First-principles data

crystal	space group	system	method	ΔH_sol(Ge on N site) [eV]	N-site substitutional solution enthalpy of Ge at solute saturation [eV]	misfit volume of substitutional germanium on the nitrogen sublattice [Å^3]
Hf6C2N3	P-31m, trigonal	Ge at infinite dilution	DFT-r2SCAN	1.32	3.23	18.3